First-principles data

crystal	symmetry	system	method	remark	result
vitreous Nb₂O₅	-	reaction Nb-O + NH3 → Nb-NH2 + H-O of one molecule with one Nb-O bond, one representative bond, d(Nb–O) = 2.01 Å, forming ∠Nb–O–Nb = 105° and 124°, attacked Nb bound to 5 O, leaving O to 3 Nb	r²SCAN on r²SCAN+rVV10 geometries	not checked against measurements; a learned potential made the glass; other bonds change too; the search is unsure in glasses with a metal	energy of the molecule beside the bond before it reacts (relative to the free gas and the empty glass) 0.24 eV
amorphous In-Ga oxide (In:Ga = 1:2)	-	O atom (bonded to 1 In and 2 Ga; 3.11 Å from the defect) at an O vacancy holding two H (charge +2; as one H on metal and a hydroxyl; the missing O was bonded to 2 Ga; nearest metals Ga at 1.8 Å, Ga at 2.0 Å, Ga at 2.7 Å, In at 3.3 Å and In at 3.5 Å)	r²SCAN	not checked against measurements; a learned potential made the glass; without the cell's charged background, about 0.2 eV higher per unit of positive charge; with the core hole its sign may differ	initial-state O 1s binding-energy shift (relative to its element's mean in the defect-free film) 0.57 eV; initial-state O 1s binding-energy shift (relative to the same atom without the defect) 0.36 eV
diamond cubic Si	Fd3̄m	pair made of Au on a lattice site and Se on a lattice site, M_tot = 1 μ_B at q = 0, M_tot = 0 μ_B at q = -1	DD-r²SCAN	such values missed their lab check	emission width at 0 K (hole capture at charge -1) 0.12 eV
a-In-Si-O (In:Si = 14:1) containing an H_i defect	-	in charge state -1, bonded as H–O(In)3 with O–In distances 2.12, 2.29, 2.31 Å, next O 1.56 Å from H	r²SCAN	a learned potential made the glass; this method's wavenumbers just missed their lab check	harmonic O-H stretch wavenumber 2893 cm-1; O-H bond length 1.003 Å; Bader charge of H 0.62 e
reaction MoCp2Cl2* + BH2* → MoCp2Cl* + BH2Cl* on Mo(110)	-	-	harmonic transition-state theory on RPBE//rev-vdW-DF2	an adsorbate's ring lies on the surface, and has nearly left its metal; further bonds break past the saddle	log10 of the backward rate constant in s⁻¹ (300 °C, per site at unit coverages) -10.9
α-Al₂O₃	R3̄c	Nb dopant on an Al site, charge +1, spin 1/2, about C1 symmetry, nucleus: Al with 6 O at 1.82 to 2.01 Å, 2.87 Å from the atom with the most spin	r²SCAN on HSE06 geometries	the isotropic part lacks core polarization	isotropic ²⁷Al hyperfine coupling a 14.8 MHz; axial ²⁷Al hyperfine coupling b (A∥ = a + 2b) 0.69 MHz
V_Ga close to the coherent Al₀.₂₅Ga₀.₇₅N/GaN(0001) heterointerface, Al₀.₂₅Ga₀.₇₅N strained to GaN	-	6.1 Å inside Al₀.₂₅Ga₀.₇₅N, measured from interface 2 with the N-polar (0001̄) face of GaN, bonded to 4 N	HSE06	one site in one model; the defect moves or rebonds away from this site; includes a wider rearrangement of the stack; not converged with the cell's size; a broken-symmetry spin state; this method missed its lab check	effective correlation energy U (charge +2) -0.40 eV
3C-GaP	-	pair made of a Mg dopant on a Ga site and a Te dopant on a P site, charge 0, atom: Te with 3 Ga at 2.61 Å and 1 Mg at 2.72 Å, part of the defect	r²SCAN ΔSCF	such values missed their lab check, which had only other elements; one k-point can split like atoms by about 0.3 eV	core-level Te 3d binding-energy shift (relative to Te on P's site at charge +1) -0.55 eV; initial-state part of the Te 3d shift (relative to Te on P's site at charge +1) -0.65 eV; final-state (screening) part of the Te 3d shift (relative to Te on P's site at charge +1) 0.10 eV